Computed values

Within HSE06 ΔSCF on r2SCAN+rVV10 geometries, a C atom (bonded to 3 H and N; one of 2 alike) of intact adsorbed 1,3-dimethylimidazol-2-ylidene on amorphous SiO2 with 4.1 OH per nm² (coverage 0.69 per nm²) (remark: not checked against measurements; one small patch, and a learned potential made the glass; the surface is metastable, as it has a lower form; at best metastable, as a reacted form is lower) is found to have a core-level C 1s binding-energy shift (relative to C bonded to 3 H and N in gaseous IMe) of 0.51 eV.